{"formula": "gas-phase oxidative addition of GeH4 to Mo(CO)5 to form MoH(GeH3)(CO)5", "xc": "PW6B95-D3(BJ) on a saddle from the learned potential OrbMol-v2", "remark": "not checked against measurements; DFT didn't confirm this saddle", "transition-state electronic energy relative to the separated reactants (singlet path, step 2 of 2) [kJ/mol]": 197.8}
{"formula": "gas-phase protolysis TaH3Cp2 + HI → TaH3CpI + CpH", "xc": "PW6B95-D3(BJ) on a saddle from the learned potential OrbMol-v2", "remark": "not checked against measurements; DFT didn't confirm this saddle", "transition-state electronic energy relative to the separated reactants (singlet path, step 1 of 2) [kJ/mol]": 95.9, "transition-state electronic energy relative to the separated reactants (singlet path, step 2 of 2) [kJ/mol]": 124.6}
{"formula": "gas-phase oxidative addition of SiH2Cl2 to NiCl2 to form Ni(SiH2Cl)Cl3", "xc": "r2SCAN-D4 on a saddle from the learned potential OrbMol-v2", "remark": "not checked against measurements; DFT didn't confirm this saddle", "transition-state electronic energy relative to the separated reactants (triplet path) [kJ/mol]": 168.8, "transition-state electronic energy relative to the separated reactants (quintet path) [kJ/mol]": 340.2}
{"formula": "the gas-phase protolysis Ir(hfac)(CO)2 + HCOOH → Ir(HCOO)(CO)2 + Hhfac", "case": "Hhfac: hexafluoroacetylacetone (enol), hfac: hexafluoroacetylacetonate", "xc": "PW6B95-D3(BJ) on a saddle from the learned potential OrbMol-v2", "remark": "not checked against measurements; DFT didn't confirm this saddle", "transition-state electronic energy relative to the separated reactants (singlet path) [kJ/mol]": 18.4}
{"formula": "gas-phase oxidative addition of HI to Pt(CH3)2(CO) to form PtH(CH3)2I(CO)", "xc": "r2SCAN-D4 on a saddle from the learned potential OrbMol-v2", "remark": "not checked against measurements; DFT didn't confirm this saddle", "transition-state electronic energy relative to the separated reactants (singlet path, step 2 of 2) [kJ/mol]": -77.5}
{"formula": "gas-phase insertion reaction of SiHCl with SnCl4 giving Sn(SiHCl2)Cl3", "xc": "PBE0-D3(BJ) on a saddle from the learned potential OrbMol-v2", "remark": "not checked against measurements; DFT didn't confirm this saddle", "transition-state electronic energy relative to the separated reactants (singlet path) [kJ/mol]": -34.1}
{"formula": "gas-phase reaction MoH2Cp2 + cyclo[NHSiH2NHSiH2] → MoH(NHSiH2NHSiH3)Cp2", "case": "second reactant: a molecular model of a silazane ring of two Si; surface modeled: silicon nitride", "xc": "ωB97M-V on a saddle from the learned potential OrbMol-v2", "remark": "not checked against measurements; DFT didn't confirm this saddle; a structure keeps a stray imaginary mode", "transition-state electronic energy relative to the separated reactants (singlet path) [kJ/mol]": 162.1}
{"formula": "ligand redistribution Co(CH2CHCH2)(CO)3(g) + Al(CH3)3(g) → Co(CH3)(CO)3(g) + Al(CH2CHCH2)(CH3)2(g)", "xc": "ωB97M-V on a saddle from the learned potential OrbMol-v2", "remark": "not checked against measurements; DFT didn't confirm this saddle", "transition-state electronic energy relative to the separated reactants (singlet path, step 1 of 2) [kJ/mol]": 49.3}
{"formula": "reaction of RhH(CO)4 with PH3 to form Rh(PH2)(CO)4 and H2 in the gas phase", "xc": "PW6B95-D3(BJ) on a saddle from the learned potential OrbMol-v2", "remark": "not checked against measurements; DFT didn't confirm this saddle", "transition-state electronic energy relative to the separated reactants (singlet path) [kJ/mol]": 300.2}
{"formula": "the gas-phase protolysis PtCl2(CO)2 + PH3 → Pt(PH2)Cl(CO)2 + HCl", "xc": "PW6B95-D3(BJ) on a saddle from the learned potential OrbMol-v2", "remark": "not checked against measurements; DFT didn't confirm this saddle", "transition-state electronic energy relative to the separated reactants (singlet path, step 2 of 2) [kJ/mol]": 66.2}
{"formula": "gas-phase oxidative addition of HBr to NiCl2 to form NiHBrCl2", "xc": "r2SCAN-D4 on a saddle from the learned potential OrbMol-v2", "remark": "not checked against measurements; DFT didn't confirm this saddle", "transition-state electronic energy relative to the separated reactants (triplet path) [kJ/mol]": 180.1}
{"formula": "RuF5 + Si2Cl6 → Ru(SiCl3)F4 + SiCl3F (silylation, gas phase)", "xc": "ωB97M-V on a saddle from the learned potential OrbMol-v2", "remark": "not checked against measurements; DFT didn't confirm this saddle", "transition-state electronic energy relative to the separated reactants (quartet path, step 1 of 2) [kJ/mol]": -21.0, "transition-state electronic energy relative to the separated reactants (quartet path, step 2 of 2) [kJ/mol]": -122.1}
{"formula": "ligand redistribution TaBr5(g) + TiCl4(g) → TaBr4Cl(g) + TiBrCl3(g)", "xc": "r2SCAN-D4 on a saddle from the learned potential OrbMol-v2", "remark": "not checked against measurements; DFT didn't confirm this saddle", "transition-state electronic energy relative to the separated reactants (singlet path, step 1 of 2) [kJ/mol]": -15.4}
{"formula": "the gas-phase insertion Ta(CH3)3Cl2 + SiCl2 → Ta(SiCl2CH3)(CH3)2Cl2", "xc": "PBE0-D3(BJ) on a saddle from the learned potential OrbMol-v2", "remark": "not checked against measurements; DFT didn't confirm this saddle", "transition-state electronic energy relative to the separated reactants (singlet path) [kJ/mol]": -19.6}
{"formula": "gas-phase oxidative addition NbHCp2 + H2 → NbH3Cp2", "xc": "ωB97M-V on a saddle from the learned potential OrbMol-v2", "remark": "not checked against measurements; DFT didn't confirm this saddle", "transition-state electronic energy relative to the separated reactants (triplet path) [kJ/mol]": 255.8}
{"formula": "gas-phase ligand exchange TaCp(CO)4 + Al(CH3)3 → Ta(CH3)(CO)4 + Al(CH3)2Cp", "xc": "PBE0-D3(BJ) on a saddle from the learned potential OrbMol-v2", "remark": "not checked against measurements; DFT didn't confirm this saddle", "transition-state electronic energy relative to the separated reactants (singlet path) [kJ/mol]": 256.7}